{"formula": "SnSe(010) (Cmcm) on a tetragonal SnO₂(100) substrate", "xc": "r²SCAN+rVV10", "work of separation [J/m²]": 0.384, "shortest distance across [Å]": 2.53, "interface dipole [eV]": -1.31}
{"formula": "orthorhombic Pd₃S(001) on a cubic LaMg₂(100) substrate, fit 4", "xc": "r²SCAN+rVV10", "work of separation [J/m²]": 3.72, "shortest distance across [Å]": 2.46, "contact potential [eV]": 1.64}
{"formula": "cubic LaS(100) on a cubic Pd₃Sn(111) substrate", "xc": "r²SCAN+rVV10", "work of separation [J/m²]": 1.95, "shortest distance across [Å]": 2.72, "contact potential [eV]": -2.76}
{"formula": "R-3c GaBO3(10-14) on Pm-3m RbHgF3(100)", "xc": "r²SCAN+rVV10", "work of separation [J/m²]": 0.916, "shortest distance across [Å]": 1.89, "interface dipole [eV]": 1.46}
{"formula": "cubic MgPd(100) on an orthorhombic Cu₂CdGeS₄(010) substrate", "xc": "r²SCAN+rVV10", "remark": "this method failed a lab check: work of separation", "work of separation [J/m²]": 1.30}
{"formula": "I4/mcm Hf2Ge(211) on Fm-3m Cu(110), fit 4", "xc": "r²SCAN+rVV10", "work of separation [J/m²]": 3.29, "shortest distance across [Å]": 2.27, "contact potential [eV]": -0.285}
{"formula": "cubic Si(110) on a pyrite-type RuTe₂(100) substrate, fit 2", "xc": "r²SCAN+rVV10", "work of separation [J/m²]": 1.91, "shortest distance across [Å]": 2.42, "interface dipole [eV]": 0.527}
{"formula": "cubic Mo₃Ge(100) on a fcc Cu(110) substrate, fit 4", "xc": "r²SCAN+rVV10", "work of separation [J/m²]": 3.78, "shortest distance across [Å]": 2.38, "contact potential [eV]": -0.467}